Computed values

Q: What does HSE06 on r2SCAN geometries give for heavily aluminum-doped InP (F-43m, 1.2×10²¹ dopant atoms/cm³ on 6.25% of the indium sites) (periodic array of neutral dopants, at the undoped r2SCAN+rVV10 lattice, no spin-orbit coupling) (remark: not checked against measurements)?
A: The no. of free carriers per dopant (host conduction or valence band) is 0.00, the calculated forbidden energy gap of the dopant-free host is 1.389 eV and the calculated occupied–unoccupied gap of the doped cell on the sampled k-grid is 1.448 eV.

Q: What does r²SCAN give for GaP (F-43m) at a substitutional In doping level of 7.7×10²⁰ cm⁻³ (Ga-site dopant fraction x = 3.12%) (periodic array of neutral dopants, at the undoped r2SCAN lattice, no spin-orbit coupling) (remark: not checked against measurements)?
A: The no. of free carriers per dopant (host conduction or valence band) is 0.00.

Q: What does r²SCAN give for InAs (F-43m) at a substitutional P doping level of 2.8×10²⁰ cm⁻³ (As-site dopant fraction x = 1.56%) (periodic array of neutral dopants, at the undoped r2SCAN+rVV10 lattice, no spin-orbit coupling) (remark: not checked against measurements)?
A: The no. of free carriers per dopant (host conduction or valence band) is 0.00.

Q: What does r²SCAN give for heavily scandium-doped InP (F-43m, 1.2×10²¹ dopant atoms/cm³ on 6.25% of the indium sites) (periodic array of neutral dopants, at the undoped r2SCAN+rVV10 lattice, no spin-orbit coupling) (remark: not checked against measurements)?
A: The no. of free carriers per dopant (host conduction or valence band) is 0.00.

Q: What does TASK on r2SCAN geometries give for heavily oxygen-doped AlAs (F-43m, 1.4×10²¹ dopant atoms/cm³ on 6.25% of the arsenic sites) (periodic array of neutral dopants, at the undoped r2SCAN lattice, site symmetry 3m, no spin-orbit coupling) (remark: not checked against measurements; one dopant per cell can't show mixed charge states)?
A: The no. of free carriers per dopant (host conduction or valence band) is 0.00.

Q: What does TASK on r2SCAN geometries give for heavily C-doped GaAlAs₂ (P-4m2) with 3.12% substitution on the Al sublattice (3.4×10²⁰ cm⁻³) (ordered alloy, periodic array of neutral dopants, at the undoped r2SCAN lattice, no spin-orbit coupling) (remark: not checked against measurements; one dopant per cell can't show mixed charge states)?
A: The no. of free carriers per dopant (host conduction or valence band) is 0.00.

Task: estimate the HSE06 on r2SCAN geometries result for 4H-SiC (P63mc) doped with lead to 1.3×10²¹ cm⁻³ (2.78% of the silicon sites) (periodic array of neutral dopants, site beside 4 C (hexagonal), at the undoped r2SCAN lattice, site symmetry 3m, no spin-orbit coupling) (remark: not checked against measurements; another form is close in energy, and other methods may prefer it).
Answer: no. of free carriers per dopant (host conduction or valence band) 0.00 and calculated occupied–unoccupied gap of the doped cell on the sampled k-grid 3.056 eV

Task: estimate the r²SCAN result for InP (F-43m) at a substitutional Ti doping level of 6.1×10²⁰ cm⁻³ (In-site dopant fraction x = 3.12%) (periodic array of neutral dopants, at the undoped r2SCAN+rVV10 lattice, site symmetry -42m, no spin-orbit coupling) (remark: not checked against measurements; another form is close in energy, and other methods may prefer it; one dopant per cell can't show mixed charge states).
Answer: no. of free carriers per dopant (host conduction or valence band) 0.00

Q: What does HSE06 on r2SCAN geometries give for P63mc AlN containing 3.0×10²¹ cm⁻³ of C_Al substitutional defects (6.25% of Al sites) (periodic array of neutral dopants, at the undoped r2SCAN lattice, site symmetry m, no spin-orbit coupling) (remark: not checked against measurements; one dopant per cell can't show mixed charge states)?
A: The no. of free carriers per dopant (host conduction or valence band) is 0.00.

Q: What does r²SCAN give for silicon-doped cubic SrTiO₃ (space group Pm-3m), 3.7% Ti-site substitution, 6.2×10²⁰ cm⁻³ (periodic array of neutral dopants, at the undoped r2SCAN lattice, no spin-orbit coupling) (remark: not checked against measurements)?
A: The no. of free carriers per dopant (host conduction or valence band) is 0.00.

Q: What does TASK on r2SCAN geometries give for anatase TiO₂ (I41/amd) with a 3.12% Ce fraction on the Ti sublattice (9.1×10²⁰ cm⁻³) (periodic array of neutral dopants, at the undoped r2SCAN lattice, no spin-orbit coupling) (remark: not checked against measurements)?
A: The no. of free carriers per dopant (host conduction or valence band) is 0.00.

Q: What does LAK on r2SCAN geometries give for tungsten-doped GeO₂ in the rutile (P42/mnm) structure (W on 4.17% of Ge sites, 1.5×10²¹ W atoms per cm³) (periodic array of neutral dopants, at the undoped r2SCAN lattice, site symmetry mmm, no spin-orbit coupling) (remark: not checked against measurements; another form is close in energy, and other methods may prefer it; one dopant per cell can't show mixed charge states)?
A: The no. of free carriers per dopant (host conduction or valence band) is 0.00.

Q: What does HSE06 on r2SCAN geometries give for germanium-doped diamond (Fd-3m, 1.56% of C sites substituted, 2.8×10²¹ cm⁻³) (periodic array of neutral dopants, at the undoped r2SCAN lattice, no spin-orbit coupling) (remark: not checked against measurements)?
A: The no. of free carriers per dopant (host conduction or valence band) is 0.00 and the calculated forbidden energy gap of the dopant-free host is 5.295 eV.

Q: What does LAK on r2SCAN geometries give for GaP (F-43m) with O on 6.25% of the P sites (1.5×10²¹ cm⁻³) (periodic array of neutral dopants, at the undoped r2SCAN lattice, no spin-orbit coupling) (remark: not checked against measurements; one dopant per cell can't show mixed charge states)?
A: The no. of free carriers per dopant (host conduction or valence band) is 0.00.

Task: estimate the TASK on r2SCAN+rVV10 geometries result for 2H-WSe2 (P63/mmc) with Te on 1% of the Se sites (3.2×10²⁰ cm⁻³) (bulk layered crystal, periodic array of neutral dopants, at the undoped r2SCAN+rVV10 lattice, no spin-orbit coupling) (remark: not checked against measurements).
Answer: no. of free carriers per dopant (host conduction or valence band) 0.00

Q: What does LAK on r2SCAN+rVV10 geometries give for 2H-MoTe2 (P63/mmc) with C on 2.08% of the Te sites (5.4×10²⁰ cm⁻³) (bulk layered crystal, periodic array of neutral dopants, at the undoped r2SCAN+rVV10 lattice, no spin-orbit coupling) (remark: not checked against measurements; one dopant per cell can't show mixed charge states)?
A: The no. of free carriers per dopant (host conduction or valence band) is 0.00.

Task: estimate the r²SCAN result for Zn2SnO4 (P4122) with Ge on 6.25% of the Zn sites (1.5×10²¹ cm⁻³) (periodic array of neutral dopants, site beside 4 O, at the undoped r2SCAN lattice, site symmetry 2, no spin-orbit coupling) (remark: not checked against measurements; another form is close in energy, and other methods may prefer it; one dopant per cell can't show mixed charge states).
Answer: no. of free carriers per dopant (host conduction or valence band) 0.00

Task: estimate the LAK on r2SCAN geometries result for heavily hafnium-doped GaAs (F-43m, 1.4×10²¹ dopant atoms/cm³ on 6.25% of the gallium sites) (periodic array of neutral dopants, at the undoped r2SCAN lattice, no spin-orbit coupling) (remark: not checked against measurements; one dopant per cell can't show mixed charge states).
Answer: no. of free carriers per dopant (host conduction or valence band) 0.00

Q: What does TASK on r2SCAN geometries give for AlAs (F-43m) with C on 6.25% of the Al sites (1.4×10²¹ cm⁻³) (periodic array of neutral dopants, at the undoped r2SCAN lattice, no spin-orbit coupling) (remark: not checked against measurements; one dopant per cell can't show mixed charge states)?
A: The no. of free carriers per dopant (host conduction or valence band) is 0.00.